DFT results

vapor-phase ligand metathesis of Ta(CH3O)5 with AlH3 giving TaH(CH3O)4 and AlH2(CH3O); ωB97X-D3(BJ); length of the newly formed Ta–H bond in the first product: 1.79 Å; Mayer bond order of the new Ta-H bond in the first product: 0.98; Hirshfeld charge q(Ta) in the first product: 0.78 e; newly formed Al–O bond distance in product 2: 1.69 Å; MBO(Al–O) for the new bond in the second product: 1.17; partial atomic charge of aluminum in the second product (Hirshfeld method): 0.56 e
cubic Li2CdPb [F-43m, no. 216], structure optimized with r2SCAN; PBEsol + Boltzmann transport with a constant relaxation time (remark: the same calculation in r2SCAN missed its lab check on Hall coefficients for a constant mean free path; the lattice has imaginary phonons at 295 K in one or more functionals); low-field Hall coefficient R_0 at T = 295 K: -1.58 ×10⁻¹⁰ m³/C
BF3 adsorbate on W(110); rev-vdW-DF2 (remark: this method missed its lab check on binding energies); ΔG_ads (harmonic approximation, 200 °C, 10 Pa): 0.55 eV; ΔG_ads (harmonic approximation, 300 °C, 10 Pa): 0.79 eV; ΔG_ads (harmonic approximation, 400 °C, 10 Pa): 1.03 eV
aqueous cleavage of the Si-O bond of Si(CH2Cl)(OH)2-OSiH3 (a cluster model of a low-k film or a silane's monolayer) by water, associative route in pure H₂O, 3 explicit waters in addition to the reactants; LC-ωPBE-D3(BJ)/SMD//B3LYP-D4 (remark: this method missed its lab check); Δ‡G at 25 °C (greatest increase from the reactants or any preceding local minimum): 92.8 kJ mol⁻¹; log10 of the reaction rate per bond in 1/s from the Eyring equation for pure water at 25 °C: -3.5
the gas-phase dissociative ionization e⁻ + MoO2(OiPr) → MoO2 + OiPr⁺ (rearranged) + 2 e⁻; ωB97M-V//ωB97X-D3(BJ) (remark: not checked against measurements); thermodynamic energy threshold E_thr at 0 K: 10.07 eV
bare TiN(100), reaction RuO4 → RuO2* + O* + O* (in which further bonds part too), 1.16 nm² cell, gas at 10 Pa; transition-state theory on optB88-vdW//r²SCAN+rVV10 (remark: r2SCAN+rVV10 missed its lab check on sticking probabilities; a higher saddle may lie on the way; other bonds change too; the adsorbed molecule has a nearly broken bond); Arrhenius activation energy referenced to the adsorbed state at 250 °C: 1.64 eV; log10 of the first-order rate constant for reaction of the adsorbed species, in s⁻¹, at 250 °C: -3.0; log10 of the site-normalised forward rate (s⁻¹) at 250 °C, reverse step neglected: -3.0
amorphous indium gallium oxide with an atomic In:Ga ratio of 1:1, Ga atom (bonded to 4 O; to 5 O without the defect; 2.29 Å from the defect) at an O vacancy (charge +2; the missing O was bonded to 3 In and 1 Ga; nearest metals In at 2.2 Å, Ga at 2.3 Å, In at 2.5 Å, In at 2.6 Å and Ga at 3.8 Å); HSE06 on r²SCAN geometries (remark: such values missed their lab check; a learned potential made the glass); ⁷¹Ga NMR quadrupolar coupling parameter C_Q: 13.7 MHz
the aqueous cleavage of the Si-C bond of Si(OH)3-CH2SiH3 (a cluster model of SiC or SiCO) by F⁻, 1 further explicit water, etchant at 1 mol/L, associative path; r²SCAN-D4/SMD//B3LYP-D4 (remark: this method missed its lab check; with so few waters the separated reactants lie too high, so the etchant seems too reactive); complexation free energy at 25 °C (reactant complex minus separated reactants): -20.5 kJ mol⁻¹; first transition-state free energy referenced to the reactants at infinite separation (silicon–fluorine bond formation, 25 °C): 8.9 kJ mol⁻¹; G(adduct intermediate) − G(separated reactants) at 25 °C: -0.5 kJ mol⁻¹; ΔG‡(TS2) with respect to the separated reactants for Si–C scission with H transfer at 25 °C: 82.6 kJ mol⁻¹; G_rel of the product complex (25 °C, reference: infinitely separated reactants): -88.2 kJ mol⁻¹
zinc-blende-type GaN alloyed with La at a cation fraction of 16.7%, fully relaxed, single Ga40La8N48 SQS; r2SCAN (remark: not checked against measurements); total energy difference with respect to the wurtzite phase: 39.8 meV per formula unit
amorphous indium zinc oxide with an atomic In:Zn ratio of 1:1, Zn atom (bonded to 4 O; 3.90 Å from the defect) at interstitial H (charge -1; as a hydroxyl; nearest metals Zn at 2.7 Å, In at 2.7 Å, In at 2.8 Å, Zn at 2.8 Å and In at 3.0 Å); r2SCAN (remark: not checked against measurements; a learned potential made the glass; it may ionize in a larger cell; metals trap two of the electrons, and in HSE06 such forms are almost never as stable as charge +1; includes a lasting rearrangement of the glass; without the cell's charged background, about 0.2 eV higher per unit of positive charge; with the core hole its sign may differ); Zn 1s BE shift (initial state only) vs. mean Zn BE of the defect-free film: 0.13 eV; initial-state Zn 1s core-level binding energy shift relative to the same atom in the defect-free structure: 0.14 eV
Cu at the coincidence interface of Mo(110) with Al-terminated α-Al2O3(0001), one solute atom per 0.77 nm², matched at 11:4 surface cells, rotated by 7.1°, Al2O3 strained by 2.4% and -3.9%; RPBE (remark: not checked against measurements; an idealized interface, with no sites tried inside the Al2O3; the cell's two interfaces act on each other across the thin layer); segregation energy at the most stable site, relative to a substitutional site in bulk Mo (negative = favorable segregation): -1.18 eV
gaseous RuCl2(CO)3, name: tricarbonyldichlororuthenium; binary-encounter-Bethe (BEB) theory on Hartree-Fock orbitals with an ωB97M-V threshold (remark: not checked against measurements; Hartree-Fock's electronic state may differ from DFT's); Maxwellian electron-impact ionization rate coefficient at T_e = 2 eV: 3.7e-16 m³/s; Maxwellian electron-impact ionization rate coefficient at T_e = 3 eV: 3.1e-15 m³/s; Maxwellian electron-impact ionization rate coefficient at T_e = 5 eV: 2.1e-14 m³/s; Maxwellian electron-impact ionization rate coefficient at T_e = 10 eV: 1.1e-13 m³/s
reaction AlH(dmap)* → AlH* + dmap* on Al/Ni-terminated NiAl(110), dmap: 1-dimethylamino-2-propoxide; rev-vdW-DF2 (remark: this method missed its lab check); energy barrier for the surface reaction from the adsorbed initial state: 1.65 eV
surface reaction SiCl3I* → SiCl2I* + Cl* on the Si-terminated IrSi(011) surface (axes b < a < c); rev-vdW-DF2 (remark: further bonds break past the saddle); length of the breaking Si-Cl bond in the transition state: 2.19 Å; TS imaginary mode frequency with a frozen slab (absolute value): 106 cm⁻¹; transition-state net Bader charge of the adsorbate: -0.14 e; zero-point energy contribution to the forward activation barrier: -0.02 eV
reaction Mo(N(CH3)2)4* → Mo(N(CH3)2)3* + N(CH3)2* on Mo(321); harmonic transition-state theory on r²SCAN+rVV10//rev-vdW-DF2 (remark: the same calculation in rev-vdW-DF2 missed its lab check on barriers; no saddle, as the path falls straight to the products); decadic logarithm of the forward rate coefficient in s⁻¹ at 200 °C: 12.2; decadic logarithm of the forward rate coefficient in s⁻¹ at 300 °C: 12.3; decadic logarithm of the forward rate coefficient in s⁻¹ at 400 °C: 12.3; log10(k_rev/s⁻¹) at 300 °C, per site at unit coverages: -9.4; log10 of the fraction of gas-phase collisions with the surface that lead to reaction at 300 °C: 0.0
amorphous indium zinc oxide (In:Zn = 1:3 in atomic ratio) with interstitial hydrogen, number of atoms: 153, sample index: 3; HISS + transition-state theory with r²SCAN prefactors (remark: a learned potential made the glass; the activation energy is too high, to judge by measurements); log10 of the defect diffusion coefficient in cm²/s for charge state +1 at 100 °C: -21.8; log10 of the defect diffusion coefficient in cm²/s for charge state +1 at 200 °C: -17.4; log10 of the defect diffusion coefficient in cm²/s for charge state +1 at 300 °C: -14.5; log10 of the defect diffusion coefficient in cm²/s for charge state +1 at 400 °C: -12.5
rutile cell of 8 TiO2 formula units in which silicon replaces 1 of the titanium atoms, P1 film, (110) orientation, epitaxially clamped to SnO2; HSE06 on r²SCAN+rVV10 geometries (remark: not checked against measurements; for one orientation of the dopants); calculated VBM–CBM gap: 3.9 eV
hydrolysis of the Si–O bond in SiH2(OH)–OSiH3 (hydrogen silsesquioxane cluster model) in water, 3 additional explicit water molecules, pure water, associative pathway, not the lowest one found; DLPNO-CCSD(T)/CBS//B3LYP-D4 plus ωB97M-V/SMD solvation (remark: this method missed its lab check; the vibrations don't confirm a saddle); Δ‡G at 25 °C (greatest increase from the reactants or any preceding local minimum): 94.2 kJ mol⁻¹
zinc-blende GaAs [F-43m], vacancy of Ga next to interstitial H, charge -1, spin 1/2, about Cs symmetry, nucleus: Ga with 4 As at 2.46 to 2.49 Å, 2.47 Å from the atom with the most spin, mean of 2 alike; r²SCAN on HSE06 geometries (remark: probably depends on the cell's size; the isotropic part lacks core polarization; in a test radical the isotropic part was over 25% off the all-electron value); isotropic hyperfine parameter a(⁶⁹Ga): 13.4 MHz; Ga-69 dipolar hyperfine constant A_dip (A∥ = A_iso + 2A_dip): 9.01 MHz
decomposition CHOH* → HCO* + H* over Ni-terminated δ-Ni2Si(100), indexed with b < a < c; optB88-vdW//rev-vdW-DF2 (remark: the same calculation in rev-vdW-DF2 missed its lab check); energy barrier for the surface reaction from the adsorbed initial state: 0.53 eV
low-density amorphous structure of InGaZnO4 at 5.24 grams per cubic centimetre, 9 non-hydroxyl O atoms (those within 4 Å of the defect) at interstitial H (charge -1; as a hydroxyl; nearest metals Ga at 2.5 Å, In at 2.8 Å, Zn at 3.1 Å, Ga at 3.2 Å and Zn at 5.4 Å); r2SCAN (remark: not checked against measurements; a learned potential made the glass; it may ionize in a larger cell; metals trap two of the electrons, and in HSE06 such forms are almost never as stable as charge +1; includes a lasting rearrangement of the glass; without the cell's charged background, about 0.2 eV higher per unit of positive charge); initial-state ⟨E_B(defect) − E_B(no defect)⟩ for the O 1s level of the same atoms: -0.12 eV
gas-phase Hf(SH)⁺ production via e⁻ + Hf(SH)2 → Hf(SH)⁺ + SH + 2e⁻; r²SCAN-D4//ωB97X-D3(BJ) (remark: not checked against measurements); thermodynamic energy threshold E_thr at 0 K: 10.71 eV
reaction Ru(chd)* → Ru(cyclo[CH2CHCHCHCHCH])* + H* on Ru(10-11), chd: 1,3-cyclohexadiene; optB88-vdW//rev-vdW-DF2 (remark: this method puts whole depositions too far uphill); Δ_rE for separately adsorbed species: -0.51 eV
short-circuited W(110)/Hf0.5Zr0.5O2(001)/W(110) capacitor with a polar Pca2_1 film, 8 cation planes thick, ordered alloy, bcc W strained to fit the film, abrupt single-domain model, polarization counted from cubic fluorite, with Ti in place of all the outermost cations at its top interface, polarized toward the top interface; RPBE on r²SCAN+rVV10 geometries (remark: the same calculation in HSE06 missed its lab check); n-type SBH (polarization away from the interface): 1.50 eV; electron injection barrier at the electrode to which the polarization points: 1.76 eV; p-type Schottky barrier with polarisation pointing away from the interface: 2.67 eV; p-type SBH (polarization into the interface): 2.41 eV
polar orthorhombic (Pca21) Hf0.5Zr0.5O2 with Ge on 6.25% of the cation sites, clamped to the polar phase's (111) plane at 0% biaxial strain, in its own lowest orientation, one quasi-random Hf15Zr15Ge2O64 cell; LDA (remark: not checked against measurements); energy above the polar Pca2_1 film: 0.0 meV per formula unit
diamond cubic Si, manganese at an interstitial site, charge 0, spin 3/2, about C3v symmetry, nucleus: Mn with 10 Si at 2.42 to 2.79 Å, part of the defect and with the most spin; PBEsol on HSE06 geometries (remark: transition-metal guests' couplings missed their lab check; the orbital term is left out, and may be large); ⁵⁵Mn isotropic hyperfine coupling constant: -97.0 MHz; ⁵⁵Mn anisotropic hyperfine coupling b (A∥ = a + 2b): 10.7 MHz
gaseous SiF3Br⁻, doublet, anion of: bromotrifluorosilane; ωB97X-D3(BJ); Hirshfeld charge of the silicon atom: 0.25 e; least positive fluorine partial atomic charge (Hirshfeld): -0.29 e; highest q_Hirshfeld among the F atoms: -0.26 e; Hirshfeld charge of the bromine atom: -0.45 e; Hirshfeld spin density on Si: 0.59; minimum F atomic spin population (Hirshfeld): 0.03
Rh(CH2CHCH2)(CO)2 + H → Rh(CO)2 + CH3CHCH2 reaction with all species adsorbed on Al/Rh-terminated RhAl(110); harmonic transition-state theory on rev-vdW-DF2 (remark: this method missed its lab check on barriers; the saddle is only one stage's, and another may be higher; DFT didn't follow the whole path); log10 k_fwd (s⁻¹ per site, unit coverages) at 200 °C: 4.7; log10 k_fwd (s⁻¹ per site, unit coverages) at 300 °C: 6.1; log10 k_fwd (s⁻¹ per site, unit coverages) at 400 °C: 7.1; log10(k_rev/s⁻¹) at 300 °C, per site at unit coverages: 4.7
polar Pca2₁ Hf0.5Zr0.5O2 with cation-site fractions of 12.5% Y and 12.5% Ta, σ = 0, Hf12Zr12Y4Ta4O64 SQS (one configuration), homogeneous P reversal through Pbcm, O anions traversing the metal planes; r²SCAN+rVV10 (remark: this method missed its lab check; real films switch at far lower fields); forward intrinsic coercive field (maximum-slope estimate from the switching path): 15.4 MV/cm; homogeneous-switching coercive field from the path's steepest slope, backward: 16.0 MV/cm
methylated a-SiO2 representing SiOCH, with surface densities of 2.8 nm⁻² for Si-CH3 and 1.4 nm⁻² for OH, full inhibitor layer of phenol (bound by phenol → C6H5O* + H*, opening a bond of the surface), 1.45 nm² supercell, coverage of 3.4 molecules/nm²; r²SCAN+rVV10 (remark: this method missed its lab check on layers' densities and losses; one patch of a glass that a learned potential made; the layer with a gap isn't in its best packing; the slab may have a lower form; this layer may not form); energy change on re-adsorption of the most loosely bound inhibitor molecule: -1.88 eV
aqueous cleavage of the B-N bond of B(OH)2-NHB(NH2)2 (a cluster model of boron nitride) by HF2⁻, extra explicit waters: 3, etchant: 1 M, mechanism: associative; ωB97M-V/SMD//B3LYP-D4 (remark: this method missed its lab check); complexation free energy at 25 °C (reactant complex minus separated reactants): 28.0 kJ mol⁻¹; first transition-state free energy referenced to the reactants at infinite separation (boron–fluorine bond formation, 25 °C): 58.6 kJ mol⁻¹; free energy of intermediate 1 (adduct) at 25 °C with respect to the separated reactants: 30.2 kJ mol⁻¹; Gibbs energy ΔG at 25 °C of transition state 2 (2 hydrogen transfers) referenced to infinitely separated reactants: 55.3 kJ mol⁻¹; ΔG of the second intermediate vs. separated reactants (adduct, 25 °C): 4.5 kJ mol⁻¹; Gibbs free energy change from the isolated reactants to transition state 3 (boron–nitrogen bond scission) at 25 °C: 24.1 kJ mol⁻¹
hexagonal AlN [P63mc, no. 186], perfect 1/3⟨11-20⟩ basal screw dislocation, Burgers vector 1/3⟨11-20⟩, line along ⟨11-20⟩, core structure: shuffle set, in the middle of a six-membered ring, dipole array with cores 15 Å apart; dielectric-dependent r²SCAN hybrid on r²SCAN geometries (remark: not checked against measurements); dislocation line energy (core + elastic): 1.644 eV/Å